Computed values

Task: estimate the DFT-r2SCAN result for a Zn atom (bonded to 4 O; 3.02 Å from the defect) at interstitial H (charge -1; as a hydroxyl; nearest metals Ga at 2.3 Å, Ga at 2.6 Å, In at 2.9 Å, Ga at 2.9 Å and Zn at 3.0 Å) in a-InGaZnO4 model prepared by cooling at 270 K/ps (remark: not checked against measurements; a learned potential made the glass; metals trap two of the electrons, and in HSE06 such forms are almost never as stable as charge +1; includes a lasting rearrangement of the glass; without the cell's charged background, about 0.2 eV higher per unit of positive charge; with the core hole its sign may differ).
Answer: initial-state Zn 1s binding-energy shift (relative to its element's mean in the defect-free film) -0.19 eV and initial-state Zn 1s binding-energy shift (relative to the same atom without the defect) -0.34 eV